First-principles data

Q: What does r2SCAN+rVV10 give for triclinic C10H10AgN3O5 (P-1, triclinic)?
A: The Ag 4d electron count per atom (filled states) is 9.8, the Ag 4d-band center vs. VBM (occupied states) is -1.94 eV, the C 2p electron count per atom (filled states) is 2.8, the C 2p-band center vs. VBM (occupied states) is -5.45 eV, the O 2p electron count per atom (filled states) is 4.6 and the O 2p-band center vs. VBM (occupied states) is -4.40 eV.

Q: What does r2SCAN+rVV10 give for hexagonal Y<sub>6</sub>CrSb<sub>2</sub> (P-62m)?
A: The Y 4d electron count per atom (filled states) is 2.1, the Y 4d-band center vs. E<sub>F</sub> (occupied states) is -1.56 eV, the Cr 3d electron count per atom (filled states) is 4.9, the Cr 3d-band center vs. E<sub>F</sub> (occupied states) is -1.83 eV, the Sb 5s electron count per atom (filled states) is 1.5 and the Sb 5s-band center vs. E<sub>F</sub> (occupied states) is -9.84 eV.